A carbon substitutional on nitrogen paired with a scandium substitutional on aluminum in aluminium nitride (C1 geometry, q = +3) was studied in RPBE at r²SCAN's lattice, where its carbon–nitrogen bond distance in the defect center equals 1.391 Å.